Simulation summary

With SevenNet-l3i5 (machine-learned potential), we obtain for K4HgP2 (space group R-3m) a lowest zone-centre optic mode frequency (negative when imaginary) of 48.67 cm^-1. With PBEsol, we obtain for ordered Ge0.75Si0.25O2 (space group R-3) a lowest zone-centre optic mode frequency (negative when imaginary) of 177.0 cm^-1, an average high-frequency dielectric constant of 5.157 and a mean long-wavelength refractive index of 2.271. With PET-MAD-S 1.6 (machine-learned potential), we obtain for Ta5NbN6 (space group Cm) a lowest zone-centre optic mode frequency (negative when imaginary) of 147.6 cm^-1. With PBEsol, we obtain for chalcopyrite-type zinc tin antimonide (ε_[001] = +0.8%, uniaxial) a lowest zone-centre optic mode frequency (negative when imaginary) of 43.26 cm^-1. With Stillinger-Weber (force field), we obtain for HgZnSe2 (space group R3m) (+2% biaxial strain in the (0001) plane) a lowest zone-centre optic mode frequency (negative when imaginary) of 54.45 cm^-1. With PBE, we obtain for Heusler TiAlRu2 (space group Fm-3m) a lowest zone-centre optic mode frequency (negative when imaginary) of 184.2 cm^-1. Calculations on Be2Ge (space group Fm-3m) ((110) in-plane biaxial strain of +1.5%) with MACE-MPA-0 (machine-learned potential) yield a lowest zone-centre optic mode frequency (negative when imaginary) of 264.8 cm^-1. With r2SCAN, we obtain for calcite-type indium(III) borate (space group R-3c) a lowest zone-centre optic mode frequency (negative when imaginary) of 154.8 cm^-1. Calculations on zinc-blende AlP (space group F-43m) (+2.25% biaxial strain in the (001) plane) with GFN1-xTB (tight binding) yield a lowest zone-centre optic mode frequency (negative when imaginary) of 353.0 cm^-1. Calculations on ordered Sn0.125Si0.875 (space group R3) (at a pressure of 1.5 GPa) with PBEsol yield a lowest zone-centre optic mode frequency (negative when imaginary) of 47.65 cm^-1. With r2SCAN+rVV10, we obtain for BAs (boron monoarsenide) (space group P63/mmc) ((0001) in-plane biaxial strain of +0.5%) a lowest zone-centre optic mode frequency (negative when imaginary) of 27.69 cm^-1. Calculations on Ti3NbSi4 (space group Pmmm) with PET-MAD-S 1.6 (machine-learned potential) yield a lowest zone-centre optic mode frequency (negative when imaginary) of -57.06 cm^-1.